At the ωB97M-V/SMD//B3LYP-D4 level, the first transition state in the aqueous oxidation of the Si-Si bond of SiH(OH)-Si on an edge of a ten-atom cage cut from silicon and capped with H, as on a (100) face (a cluster model of silicon) by H2O2 with HCl (3 further explicit waters, etchant at 1 mol/L, its parts already together, multistep oxidation; at this point: Si-O forms and H transfer) shows a WBI of the Si–Si bond to the leaving group of 0.94, an IAO atomic charge at the Si centre of 0.63 e, a partial charge on the leaving silicon from intrinsic atomic orbital analysis of 0.02 e and a Si-O Wiberg bond order (forming bond) of 0.40.
According to r²SCAN, a Zn atom (bonded to 4 O; 3.37 Å from the defect) at an O vacancy (charge 0; the missing O was bonded to 3 Zn; nearest metals Zn at 1.6 Å, Zn at 1.7 Å, Zn at 2.1 Å, Zn at 3.0 Å and Zn at 3.0 Å) in In-Ga-Zn oxide (amorphous, 1:1:4 metal atomic ratio) (remark: such values missed their lab check; a learned potential made the glass) has a zinc-67 quadrupolar coupling C_Q of -16.1 MHz and a η (EFG) of 0.32.
At the HSE06 (partly with r²SCAN force constants) + T-matrix level, N on O's site in wurtzite BeO (space group P63mc) (neutral, 1 unpaired electron) (remark: not checked against measurements; leaves out scattering by the defect's spin or reorientation) shows a lowest phonon scattering resonance frequency (sharp or broad) from phase-shift analysis of 16 THz.
At the r²SCAN level, Co migration by the vacancy mechanism in Al (space group Fm-3m) (on Al's site, paired with a vacancy of Al) shows a magnetic moment of Co at the transition state of 1.43 μ_B, a relaxation volume ΔV_rel at the transition state of -7.2 Å³ and a nearest cobalt-aluminum distance at the transition state of 2.46 angstrom.
At the binary-encounter-Bethe (BEB) theory on G0W0 levels//ωB97X-D3(BJ) level, gaseous SiCl2I2 (name: dichlorodiiodosilane) (remark: this method missed its lab check) shows a peak electron-impact total ionization cross section (TICS) of 20.1 Å².
At the PBE0-D3(BJ)/SMD//B3LYP-D4 level, Si-O bond breaking by HF2⁻(aq) in SiO2 modeled as a SiF3-OSiF3 cluster (3 further explicit waters, etchant at 1 mol/L, associative path) (remark: this method missed its lab check) shows a relative free energy ΔG of the adduct IM1 at 25 °C (separated reactants taken as zero) of -30.1 kJ mol⁻¹, a ΔG_TS2 (Si-F bond forming + H transfer, T = 25 °C, relative to the free reactants) of -20.2 kJ mol⁻¹, a Gibbs free energy of the second intermediate (adduct) relative to the separated reactants at 25 °C of -47.6 kJ mol⁻¹, a ΔG(TS3, Si–O cleavage + H transfer) vs. separated reactants at 25 °C of -36.4 kJ mol⁻¹ and a ΔG_PC relative to isolated reactants (T = 25 °C) of -54.8 kJ mol⁻¹.
According to rev-vdW-DF2, Ni(CO)4 adsorbed on (111)-oriented, Ni/Si-terminated NiSi after prior adsorption of 5.2 Cl atoms per nm² (1.16 nm² cell) (remark: an adsorbed state may be short-lived) has a Ni-C bond length of the adsorbed species of 1.81 angstrom and a C-O bond length of the adsorbed species of 1.15 angstrom.
According to B3LYP-D4/C-PCM, the second intermediate in the aqueous cleavage of the Si-O bond of Si(CH2OH)(OH)2-OSiH3 (a cluster model of a low-k film or a silane's monolayer) by HF with H3O⁺ (3 further explicit waters, etchant at 1 mol/L, its parts already together, associative path; at this point: adduct) has a distance between the central Si and the leaving O of 2.018 angstrom, a length of the new Si-F bond of 1.685 angstrom and an entering group–reaction centre–leaving group bond angle of 178 deg.
According to r²SCAN, gold replacing niobium in tetragonal niobium trialuminide (NbAl3) (space group I4/mmm) has a Bader charge on Au of -2.20 e, an Au magnetic moment of 0 μ_B, a relaxation volume of 2.6 Å³ and a minimum Au-Al distance of 2.69 angstrom.
At the HSE06 ΔSCF on r²SCAN+rVV10 geometries level, a surface O atom (bonded to 2 Hf, and to Si of the adsorbate; level with the adsorbate-free surface's top heavy atom) beside intact adsorbed SiH4 on bare monoclinic HfO2(-111) (coverage 0.76 per nm²) (remark: its lab check passed, but had no case like this; at best metastable, as a reacted form is lower) shows an O 1s core-level binding energy (CLBE, from the surface's pre-adsorption vacuum level, aligned to one measured peak) of 535.34 eV and an O 1s binding energy shift relative to the substrate peak of -0.14 eV.
According to rev-vdW-DF2, the band of the O-H stretch of hydrogen-bonded OH bonded to three Al (4 modes per cell) at the reacting site before the step O-H* + HfCl4 → O-HfCl3* + HCl on surface-hydroxylated α-Al2O3(1-102) with both non-bridging (4.1 nm⁻²) and bridging (4.1 nm⁻²) OH (1.2 nm² cell) (remark: such values missed their lab check in r2SCAN+rVV10) has an intensity-weighted centroid of the harmonic frequencies of 2676 cm-1.
According to RPBE//rev-vdW-DF2, the breakup of surface-bound HCOOH into adsorbed HCO and OH fragments on the (110) face of molybdenum already carrying 1.7 (CH3)3CN per square nanometer (1.75 nm² cell) has a reaction barrier measured from the adsorbed reactant of 0.30 eV and a reverse activation energy relative to the separately adsorbed products of 1.76 eV.
At the RPBE//rev-vdW-DF2 level, the reaction AlClF2* → AlClF* + F* on Al-terminated Ni2Al3(10-11) shows a reaction barrier measured from the adsorbed reactant of 0.47 eV and an E_TS − E(gas-phase reactant) of -1.54 eV.
At the CCSD(T)//ωB97X-D3(BJ) level, the electron-induced heterolysis MoCl4(OH) → MoCl4⁺ + OH⁻ in the gas phase (remark: not checked against measurements; some of this molecule's thresholds have a large triples correction) shows a thermodynamic threshold (T = 0 K) of 9.59 eV.
According to ωB97M-V/SMD//B3LYP-D4, Si-Si bond cleavage in SiF3-Si(OH)3 (a cluster model of silicon) by F⁻ in aqueous solution (3 further explicit waters, etchant at 1 mol/L, associative path) (remark: this method missed its lab check) has a fourth-TS Gibbs energy measured from the separated reactants, Si-O forms and H transfer, 25 °C of 45.8 kJ mol⁻¹, a Gibbs free energy of INT4 relative to the separated reactants (bond broken, new group on the centre) at 25 °C of 13.5 kJ mol⁻¹, a Gibbs free energy change from the isolated reactants to the fifth transition state, which involves 2 hydrogen transfers, at 25 °C of 26.6 kJ mol⁻¹ and a ΔG_PC relative to isolated reactants (T = 25 °C) of -163.8 kJ mol⁻¹.
At the TASK on r²SCAN geometries level, Ga-doped cubic ZnS (F-43m) with 1.56% of the Zn sites substituted (4.0×10²⁰ cm⁻³) (periodic array of neutral dopants, at the undoped r2SCAN lattice, no spin-orbit coupling) (remark: not checked against measurements) shows a doping-induced valence band edge shift (aligned at the host cores) of -0.007 eV, a valence-band-edge spectral weight after doping of 100 %, a Ga contribution to the valence band maximum of 0.1 % and a valence-band-edge spin splitting ΔE_v (minority − majority) of 0.007 eV.
At the rev-vdW-DF2 level, decomposition of adsorbed CHCCH to adsorbed CHC and adsorbed CH on Hf/N-terminated HfN(100) (remark: the saddle is mainly another motion than the bond's breaking) shows a length of the breaking C-C bond at the TS of 2.66 angstrom, an absolute value of the transition-state imaginary frequency, frozen slab of 22 cm-1, a net adsorbate charge at the transition state from Bader analysis of -1.79 e and a zero-point energy contribution to the forward activation barrier of -0.10 eV.
At the rev-vdW-DF2//r²SCAN+rVV10 level, the reaction Sc(dmae)2* + F* → Sc vacancy + ScF(dmae)2(g) (dmae = 2-dimethylaminoethoxide) at a top Sc atom (originally bonded to 5 F) on (100) ScF3 at the fivefold site (1.62 nm² cell) (remark: not checked against measurements; a state may be metastable; includes a rearrangement of the surface; the vacancy's form may be peculiar to r2SCAN+rVV10) shows an energy to desorb the etch product of 5.47 eV.
At the HSE06 ΔSCF on r²SCAN+rVV10 geometries level, a C atom (in C4H12HfN2; bonded to 3 H and N; one of 4 alike) of the adsorbed product of the step O-H* + O-Hf(NMe2)3* → (O)2Hf(NMe2)2* + HNMe2 (earlier: Hf(NMe2)4 binds at O-H and loses NMe2 as HNMe2) on amorphous Ta2O5 with 4.7 OH groups/nm² (coverage 0.79 per nm²) (remark: its lab check passed, but had no case like this; one small patch, and a learned potential made the glass; the surface is metastable, as it has a lower form; the product may have lower forms) shows a C 1s core-level binding energy (CLBE, from the surface's pre-adsorption vacuum level, aligned to one measured peak) of 290.59 eV.
At the HSE06 on r²SCAN+rVV10 geometries level, antipolar orthorhombic Pbca Hf0.5Zr0.5O2 with a calcium cation fraction of 6.25% and a compensating oxygen-vacancy concentration of 3.12% of O sites (clamped to the polar phase's (111) plane at +2% biaxial strain, in its own lowest orientation, one quasi-random Hf15Zr15Ca2O62 cell) (remark: not checked against measurements) shows an E_HOMO − E_HOMO(polar Pca2_1 film), anion-aligned of -0.08 eV and a conduction-band offset relative to the polar Pca21 film (anion-aligned) of 0.03 eV.
At the HSE06-D3(BJ)//r²SCAN+rVV10 level, the reaction Al* + F* + C2H6(g) → Al(C2H5)* + HF(g) at a top Al atom (originally bonded to 5 F) on α-AlF3 (11-20) surface (1.39 nm² cell) (remark: not checked against measurements) shows a reaction energy of the ligand's uptake of 1.74 eV.
At the transition-state theory on r²SCAN+rVV10 level, a single Ag adatom on Cu(111) under 3% of biaxial compression (remark: not checked against measurements; only a scale, as the barrier is under 3 kT) shows a rate constant k_hop(25 °C) per path, easiest direction of 3.7e+11 s⁻¹, a rate constant k_hop(100 °C) per path, easiest direction of 4.7e+11 s⁻¹, a rate constant k_hop(250 °C) per path, easiest direction of 6.1e+11 s⁻¹ and a rate constant k_hop(400 °C) per path, easiest direction of 7e+11 s⁻¹.
According to r²SCAN ΔSCF on r²SCAN+rVV10 geometries, a Cl atom (bonded to 3 Pt of the surface) of reacted Si2Cl6 (split into Cl3Si (on Pt), Cl2Si (on Pt) and Cl (on Pt)) on adsorbate-free Pt(111) (coverage 0.94 per nm²) (remark: its lab check passed, but had no case like this; other products may be lower) has a Cl 2p3/2 core-level binding energy relative to E_F (calibrated against one experimental peak) of 198.31 eV.
According to LAK on r²SCAN geometries, a Ga atom (bonded to 4 O; 2.34 Å from the defect) at an O vacancy holding two H (charge +2; as one H on metal and a hydroxyl; the missing O was bonded to 3 In and 1 Ga; nearest metals In at 2.0 Å, In at 2.2 Å, Ga at 2.4 Å, In at 2.8 Å and In at 3.8 Å) in amorphous In-Ga oxide (In:Ga = 1:1) (remark: such values missed their lab check; a learned potential made the glass) has a ⁷¹Ga quadrupolar coupling constant C_Q of -20.6 MHz.
At the HSE06 on r²SCAN geometries level, an O atom (bonded to 3 In and 1 Ga at 1.89 to 2.33 Å) in amorphous In-Ga mixed oxide with a molar In-to-Ga ratio of 3:1 (defect-free, quenched sample 7) (remark: such values missed their lab check; a learned potential made the glass) shows a ¹⁷O quadrupole coupling C_Q (eQV_zz/h) of -3.28 MHz.
According to harmonic transition-state theory on optB88-vdW//rev-vdW-DF2, the reaction Mo(N(CH3)2)2* → Mo(N(CH3)2)* + N(CH3)2* on Mo/Si-terminated tetragonal MoSi2(110) (remark: the same calculation in rev-vdW-DF2 missed its lab check on barriers) has a log10 of the forward rate coefficient in s⁻¹ at 200 °C of -3.3, a log10 of the forward rate coefficient in s⁻¹ at 300 °C of -0.5, a log10 of the forward rate coefficient in s⁻¹ at 400 °C of 1.4 and a log10 of the site-normalized backward rate constant in s⁻¹ at unit coverages, 300 °C of 5.4.
At the transition-state theory with Eckart tunneling on PW6B95-D3(BJ)//ωB97X-D3(BJ) level, the gas-phase addition OsO4 + HBr → OsO3(OH)Br (remark: not checked against measurements; may be far slower at low pressure) shows a decadic logarithm of the reaction rate constant in cm³ per molecule per second at 100 °C in the high-pressure limit of -23.9, a decadic logarithm of the reaction rate constant in cm³ per molecule per second at 200 °C in the high-pressure limit of -21.5, a decadic logarithm of the reaction rate constant in cm³ per molecule per second at 300 °C in the high-pressure limit of -19.9 and a decadic logarithm of the reaction rate constant in cm³ per molecule per second at 400 °C in the high-pressure limit of -18.7.
At the harmonic transition-state theory on optB88-vdW//rev-vdW-DF2 level, CCHC* dissociation into CHC* and C* on Rh(211) with 19.7 preadsorbed O atoms per nm² (1.07 nm² cell) (remark: the same calculation in rev-vdW-DF2 missed its lab check on clean surfaces' barriers; the surface itself rearranges; the layer rearranges into a higher form than its reference, and a lower one may exist; an adsorbed state may be short-lived; may include a further rebuilding of the surface) shows a log10 of the site-normalized backward rate constant in s⁻¹ at unit coverages, 300 °C of 0.5.
According to harmonic transition-state theory on RPBE//rev-vdW-DF2, the reaction Cu(C2H5)* + H* → Cu* + C2H6* on Al/Cu-terminated θ-CuAl2(101) has a base-10 logarithm of the per-site forward rate constant in s⁻¹ at 200 °C and unit coverages of 2.9, a base-10 logarithm of the per-site forward rate constant in s⁻¹ at 300 °C and unit coverages of 4.8, a base-10 logarithm of the per-site forward rate constant in s⁻¹ at 400 °C and unit coverages of 6.1 and a log10 of the site-normalized backward rate constant in s⁻¹ at unit coverages, 300 °C of -2.6.
According to HSE, H_i defect in amorphous In-Sn-Zn oxide, cation ratio In:Sn:Zn = 1:1:1 (mean over 3 sites with 1 In + 1 Sn around the site) (remark: a learned potential made the glass; not checked against measurements; in r2SCAN it would probably ionise first at some sites; a larger cell would probably lower r2SCAN's barrier at some sites) has a minimum single-hop migration barrier of H among metal sites, q = -1 of 0.71 eV.
At the B3LYP-D4/C-PCM level, Ti-O bond breaking by OH⁻(aq) in TiO2 modeled as a Ti(OH)3-OTi(OH)3 cluster (4 further explicit waters, etchant at 1 mol/L, hydrolysis) (remark: this method missed its lab check; the metal has fewer neighbors than in many solids, so may react far more easily than its film; the metal may hold too few waters; ωB97M-V's barriers on metals are below measured ones; forms with a further bridge, which can be much lower, were left out) shows a G(top) − G(bottom) at 25 °C for the two points that set the ωB97M-V barrier of 42.2 kJ mol⁻¹.
According to a mean-field microkinetic model on rev-vdW-DF2 (worse than guessing on published processes), the thermal ALD cycle Ru3(CO)12 → purge → Al(CH3)3 → purge for RuAl on the Al/Ru-terminated (110) surface of RuAl (doses: 10 Pa for 2 s then 100 Pa for 10 s, with 5 s purges) (remark: this model missed its lab check; growth from the precursor alone may be false; the model has no sink for the precursor's carbon, so any that stays limits growth; saturation is unsure, as dense layers rebuild the surface; no growth of RuAl, with solid C favoured; that may be false, as this functional puts deposition too far uphill) has a net growth per cycle (GPC) of Al at 100 °C of 0.00 atoms/nm², a net growth per cycle (GPC) of Ru at 100 °C of 0.00 atoms/nm², a net growth per cycle (GPC) of Al at 200 °C of 0.00 atoms/nm², a net growth per cycle (GPC) of Ru at 200 °C of 0.00 atoms/nm², a net growth per cycle (GPC) of Al at 300 °C of 0.00 atoms/nm² and a net growth per cycle (GPC) of Ru at 300 °C of 0.00 atoms/nm².